Calculated properties

Formula; Space group; Case; Theory; Remark; Result
nitrided SiO2 on the 4H-SiC{0001} faces; -; "Si atom (bonded to 4 C at 1.79 to 1.96 Å; 1.8 Å from the defect's centre; 1.4 Å into the 4H-SiC from the interface at the C face (000-1) of 4H-SiC) at a C dangling bond (backed by three Si) (charge -1; 0.9 Å into the 4H-SiC from the interface at the C face (000-1) of 4H-SiC) in a stack"; HSE06 hybrid DFT; one small model of the interface; IAO atomic charge of silicon in the electronic ground state 1.04 e
β-Ga2O3 (space group C2/m) doped with 3.2×10²¹ cm⁻³ Ta (8.33% substitution on the Ga sublattice); -; ordered array of neutral impurities, 6 nearest-neighbor O, pure host's r2SCAN lattice, local symmetry C_s, spin-orbit coupling neglected; LAK on r2SCAN geometries; "not checked against measurements; dopant states pin the Fermi level, so the carrier count is an estimate"; "band velocity relative to the undoped band's (corrected for the array's band folding, conduction band, at the level that 0.5 electrons per dopant would reach) 0.95; spectral weight kept by the unfolded band (conduction band, at the level that 0.5 electrons per dopant would reach) 89 %; share of the band on Ta (conduction band, at the level that 0.5 electrons per dopant would reach) 6.2 %; share of the band on the replaced atom before doping (conduction band, at the level that 0.5 electrons per dopant would reach) 4.2 %"
I41/amd TiO2 (anatase) as a freestanding (101) slab 6 cation layers thick; -; 2×1, bare, 2 Gd for Ti and 1 O vacancy per cell (39 Å²), dopants in the cation layer just beneath the outermost one; r2SCAN on r2SCAN+rVV10 geometries; the same calculation in r2SCAN+rVV10 missed its lab check; segregation energy E_seg relative to the centre of the film (negative if favourable) -0.207 eV per Gd
TaN; P-6m2; bismuth atom occupying a nitrogen lattice site; r2SCAN meta-GGA; not checked against measurements; dissolution energy of Bi with bulk Bi and N2 as reference states 14.16 eV
surface reaction TaF5_ad → TaF4_ad + F_ad on Si-terminated TaSi2(10-12) in the presence of 6.5 coadsorbed I per nm²; -; surface cell area 1.53 nm²; RPBE//rev-vdW-DF2; "the surface itself rearranges; an adsorbed state may be short-lived; the search may have missed a lower arrangement of the layer; the reactant is unbound in this method, so this means little"; forward barrier E_a,fwd, referenced to the adsorbed reactant 1.96 eV
rutile SnO2; P42/mnm; Bi on Sn's site, charge 0, spin 1/2, about D2h symmetry; PBEsol on HSE06 geometries; -; "summed spin population Σρ(Bi) 0.17 electrons; summed spin population Σρ(O) 0.74 electrons; summed spin population Σρ(Sn) 0.09 electrons"
NH/TiN(111) (1 ML, bulk-continuation N sites); -; "O atom (bonded to C, and to Ti of the surface; accepting an H bond from O) of intact adsorbed hexafluoroacetylacetone (enol), areal coverage of 1.08 per square nanometer"; RPBE ΔSCF on r2SCAN+rVV10 geometries; "not checked against measurements; an idealized termination; a bond of the surface opens"; core-level O 1s binding-energy shift (relative to O bonded to C in gaseous Hhfac, after adding the adsorbate-free surface's work function) -4.80 eV
reconstructed a-InGaZnO4 surface with OH, where Cl has displaced OH at 6.9 per square nanometre; -; recoil ejection of ZnCl from the surface, ZnCl (bridging ligands included) given a 13.2 eV kick normal to and out of the surface, 3 Zn-O, 1 Zn-Cl and 2 Cl-Zn bonds to the surface, Zn lying 1.70 Å below the top atom, 1.16 nm² lateral cell, 0 K, one MD run; r2SCAN molecular dynamics; a learned potential made the glass; "m(ZnCl) within the atomic spheres at t = 10.25 fs 0.00 μ_B; m(ZnCl) within the atomic spheres at t = 21.63 fs 0.00 μ_B; m(ZnCl) within the atomic spheres at t = 33.74 fs 0.00 μ_B; m(ZnCl) within the atomic spheres at t = 46.46 fs 0.00 μ_B; m(ZnCl) within the atomic spheres at t = 59.17 fs 0.00 μ_B; m(ZnCl) within the atomic spheres at t = 71.74 fs 0.00 μ_B"
reaction Cu(hfac)(cod)* → Cu(cyclo[CCH2CH2CHCHCH2CH2CH])(hfac)* + H* on Al-terminated θ-CuAl2(001) precovered with 1.6 hfac per nm²; -; 1.83 nm² cell, cod: 1,5-cyclooctadiene, hfac: hexafluoroacetylacetonate; r2SCAN+rVV10//rev-vdW-DF2; "the same calculation in rev-vdW-DF2 missed its lab check on clean surfaces' barriers; the surface itself rearranges; the layer rearranges into a higher form than its reference, and a lower one may exist; an adsorbed state may be short-lived; it may split as it lands; the barrier may be far too high, as the path may not begin at the reactant's lowest pose"; forward barrier E_a,fwd, referenced to the adsorbed reactant 1.59 eV
MoP; P-6m2; free-standing 1.13 nm thick (11-20) film, 7 atomic layers, with 5.6 F atoms/nm² adsorbed in an ordered layer on the top face, 300 K, current along [0001]; RPBE on rescaled r2SCAN geometries; "not checked against measurements; functionals differ widely on its moments"; "ballistic conductance per unit width 8.08 G₀/nm; area-specific ballistic conductance G_bal/A 0.549 ×10¹⁵ S/m²; conductance per unit cross section relative to bulk in the ballistic limit 0.746; fraction of bulk conductivity at the same constant scattering time 0.395"
clean (110) surface of RuO2; -; reaction H2S → SH* + H* (dissociative adsorption), 1.18 nm² surface cell; rev-vdW-DF2//r2SCAN+rVV10; "not checked against measurements; its electronic state is in doubt; r2SCAN+rVV10's magnetism here may be an artefact"; "binding energy before reaction (negative if bound) -1.35 eV; overall reaction energy, from the separated reactants to the product -1.87 eV"
amorphous-phase Y2Si2O7; -; one Kr atom; r2SCAN on r2SCAN+rVV10 geometries; "not checked against measurements; a learned potential made the glass; in some cells a lower path may be missing, or counted from a lower form of the glass"; "permeation energy barrier ΔE_perm (top of the easiest pathway through the glass, with the free gas as zero), median value for 5 cells 4.89 eV; diffusion energy barrier ΔE_diff (top of the easiest pathway through the glass, with the lowest-energy site as zero), median value for 5 cells 3.54 eV"
lone Bi ad-atom on Ta(100); -; -; DFT (PBEsol); the same calculation in r2SCAN+rVV10 missed its lab check on barriers; lowest hopping diffusion barrier 1.725 eV
clean α-Al2O3(1-102) surface; -; ordered monolayer of the thiol C10H5F17S (R-SH → RS* + H*, R = 1H,1H,2H,2H-perfluorodecyl, H* on a surface anion), 3.08 molecules/nm², 3 per cell; r2SCAN+rVV10 on rev-vdW-DF2 geometries; not checked against measurements; reaction energy per molecule relative to the uncoated surface and gas-phase molecules (negative = favorable) -2.30 eV
the aqueous cleavage of the Sn-O bond of Sn(OH)3-OSn(OH)3 (a cluster model of SnO2) by acid hydrolysis with H3O⁺; -; 2 further explicit waters, etchant at 1 mol/L, hydrolysis; LC-ωPBE-D3(BJ)/SMD//B3LYP-D4; "this method missed its lab check; rough, as its top isn't a saddle; the metal has fewer neighbors than in many solids, so may react far more easily than its film; the metal may hold too few waters; ωB97M-V's barriers on metals are below measured ones; forms with a further bridge, which can be much lower, were left out"; "largest free energy barrier at 25 °C measured from the reactants or any preceding minimum 45.1 kJ/mol; lg(k/s⁻¹) per bond from Eyring theory at 25 °C and c(etchant) = 1 mol/L 4.9"
a regular Si-N bond near the interface of Si3N4 on the polar faces of Al0.25Ga0.75N; -; 1.1 Å into the amorphous Si3N4 from interface 2, the N face, (000-1), of Al0.25Ga0.75N against Si3N4, total charge 0, reaction: among the atoms of Si-N + a free H atom, a step that forms N-H; r2SCAN meta-GGA; "one path at one site in one model; a more direct path may be much lower; an end point may not be fully relaxed; the start is hardly a minimum; more than one step, with one saddle converged; the path dips below its end; only H's modes are counted; not checked against measurements"; "ΔZPE of the forward barrier for H -0.027 eV; change in forward barrier height due to zero-point energy, deuterated -0.019 eV; zero-point vibrational energy correction to the reverse activation barrier, ordinary hydrogen (¹H) -0.240 eV; zero-point energy correction to the reverse barrier for deuterium -0.169 eV; zero-point energy correction to the reaction energy, with hydrogen 0.212 eV; difference in zero-point energy between products and reactants, with deuterium 0.150 eV"
rhombohedral BaTiO3; R3m; palladium atom occupying a titanium lattice site; r2SCAN meta-GGA; -; "closest palladium–oxygen distance, charge state -4 2.16 Å; off-center distance of the Pd dopant, charge state -4 0.07 Å"
an N vacancy near the interface of Al2SiO5 on GaN(0001); -; 1.5 Å into the GaN from interface 1, the Ga face, (0001), of GaN against Al2SiO5, at a site bonded to 4 Ga; HSE06 hybrid DFT; one site in one model; "net spin moment of the cell at charge -3 0.00 μ_B; shortest Ga-Ga distance across the vacancy in charge state -3 2.47 Å"
Ga2O3 with an amorphous structure; -; "O atom (bonded to 3 Ga; 3.34 Å from the defect) at interstitial H (charge -1; as a hydroxyl; nearest metals Ga at 2.5 Å, Ga at 2.5 Å, Ga at 2.8 Å, Ga at 2.9 Å and Ga at 3.1 Å)"; HSE06 on r2SCAN geometries; "such values missed their lab check; a learned potential made the glass; metals trap two of the electrons"; ¹⁷O quadrupolar coupling constant C_Q 5.77 MHz
polar orthorhombic (Pca21) Hf0.5Zr0.5O2 with Gd on 12.5% of the cation sites, Si on 6.25% of the cation sites and compensating vacancies on 3.12% of the O sites; -; stress-free, one quasi-random Hf13Zr13Gd4Si2O62 cell, single domain, axis 1 the long one and 3 along the polarization as counted from fluorite; HSE06 hybrid DFT; "not checked against measurements; the polar phase is strongly distorted; a more distorted form of the stress-free polar phase is lower"; "C11 266 GPa; C22 351 GPa; C33 331 GPa; C23 104 GPa; C13 71 GPa; C12 100 GPa"
bilayer of GaSe-type Ga2SSe (Se-Ga-Ga-S from the bottom) on PtSe2 in AbC CbbC stacking; -; stacking written from the bottom layer up, anion sites capitalized, lattice mismatch fully accommodated by strain; optB86b-vdW; "not checked against measurements; sensitive to the choice of valence shells"; "energy relative to AbC AccA stacking 79.52 meV per unit cell; d_int (distance between the layers' facing atomic planes) 3.787 Å"
amorphous gallium zinc oxide with an atomic Ga:Zn ratio of 2:1; -; "O atom (bonded to 2 Ga and 1 Zn; 2.55 Å from the defect) at an O vacancy (charge +2; the missing O was bonded to 2 Ga and 1 Zn; nearest metals Ga at 2.1 Å, Zn at 2.1 Å, Ga at 2.5 Å, Zn at 2.8 Å and Ga at 3.1 Å)"; r2SCAN meta-GGA; "not checked against measurements; a learned potential made the glass; includes a lasting rearrangement of the glass; without the cell's charged background, about 0.2 eV higher per unit of positive charge; with the core hole its sign may differ"; "initial-state O 1s binding energy relative to the average for oxygen in the defect-free film 0.26 eV; initial-state chemical shift of the O 1s XPS binding energy from the same atom's defect-free value 0.36 eV"
Si2N2O; Cmc21; nitrogen antisite on the oxygen site complexed with a nitrogen antisite on the oxygen site, minimum-energy configuration at every charge state; DD-r2SCAN; not checked against measurements; "trace of the relaxation volume tensor for q = +2, E_F at the VBM 8.9 Å3; relaxation volume for q = +2, E_F at the CBM 29.2 Å3; dE_f/dε_∥ ((001) biaxial strain, tension positive, charge state +2, E_F = E_VBM) -144 meV/%; first derivative of the defect formation energy with respect to tensile strain, [100] uniaxial stress, q = +2, Fermi level pinned at the top of the valence band 42 meV/%"
reaction Ni(CH2CHCH2)Cp(g) + 8 H2O2(g) → Ni(s) + 8 CO2(g) + 13 H2(g); -; -; rev-vdW-DF2; this method missed its lab check, putting depositions too far uphill; "electronic energy change of the reaction, ΔE -21.47 eV; Gibbs free energy of reaction at 200 °C and 1 bar partial pressure of each gas -30.39 eV; Gibbs free energy of reaction at 300 °C and 1 bar partial pressure of each gas -31.75 eV; Gibbs free energy of reaction at 400 °C and 1 bar partial pressure of each gas -33.13 eV"
interstitial C near the interface of Al2O3 on 4H-SiC(0001); -; 0.5 Å into the amorphous Al2O3 from interface 2, the C face, (000-1), of 4H-SiC against Al2O3, bonded to 1 C + 3 Si at charge +2, bonded to 2 Al + 1 C + 1 Si at charge -4; HSE06 hybrid DFT; "one site in one model; its depth differs with its charge"; "net spin moment of the cell at charge +2 0.00 μ_B; nearest-neighbour distance of the C atom (C–C), q = +2 1.270 Å; IAO-based partial atomic charge on C at total charge +2 -0.64 e"
S at the symmetric (10-13)[1-210] tilt GB in Ru (hcp); -; GB solute coverage = 1.5 atoms nm⁻²; r2SCAN meta-GGA; this method missed its lab check; segregation energy at the most stable site, relative to the most stable site in bulk Ru (negative = bound) -1.39 eV
amorphous phase of In-Ga-Zn-O with 4:1:1 cation stoichiometry; -; "11 non-hydroxyl O atoms (those within 4 Å of the defect) at interstitial H (charge -1; as a hydroxyl; nearest metals In at 2.4 Å, Ga at 2.5 Å, In at 2.5 Å, In at 2.6 Å and Zn at 2.7 Å)"; r2SCAN meta-GGA; "not checked against measurements; a learned potential made the glass; it may ionize in a larger cell; metals trap two of the electrons, and in HSE06 such forms are almost never as stable as charge +1; includes a lasting rearrangement of the glass; without the cell's charged background, about 0.2 eV higher per unit of positive charge"; mean initial-state ΔE_B(O 1s) relative to the same atoms with no defect 0.06 eV
CoCp(CO)2 adsorbed on bare NiSi(010), in the setting Pnma, whose b is the shortest axis; -; molecular adsorption, coverage 0.89 nm⁻²; r2SCAN+rVV10; "partly dissociated, with a bond stretched by over 18%; the thin slab distorts; the surface is metastable, as it has a lower form"; "sum of the net atomic Bader charges over the adsorbate -2.11 e; ΔΦ_ads -0.18 eV"
fragmentation of surface-bound SiH3N(CH3)2 into N(CH3)2 and SiH3 adsorbates on Si-terminated Mo3Si(110) after preadsorption of 16.3 × 10¹⁴ O atoms/cm²; -; surface cell area 1.35 nm²; rev-vdW-DF2; "this method missed its lab check on clean surfaces' barriers; the barrier may be too high, as the path starts above the reactants' lowest state; the surface itself rearranges; counts from the reactant's rearranged layer; the top may be too high, as its layer is in a higher form than the reactant's; the search may have missed a lower arrangement of the layer; may include a further rebuilding of the surface; any barrier to entering the layer is left out"; apparent activation energy relative to the gas-phase reactant 0.20 eV
gaseous NbI5; -; name: niobium pentaiodide; binary-encounter-Bethe (BEB) theory on G0W0 levels//ωB97X-D3(BJ); not checked against measurements; "k_iz (Maxwellian, T_e = 2 eV) 2.3e-15 m³/s; k_iz (Maxwellian, T_e = 3 eV) 1.5e-14 m³/s; k_iz (Maxwellian, T_e = 5 eV) 7.9e-14 m³/s; k_iz (Maxwellian, T_e = 10 eV) 3.2e-13 m³/s"
a single Bi adatom on Cu(110); -; -; r2SCAN+rVV10; this method missed its lab check on metal adatoms; ΔE_ads from the free atom (negative = exothermic) -3.782 eV
gaseous NbHCpI(CO)3; -; -; ωB97X-D3(BJ); -; net dipole moment 5.47 D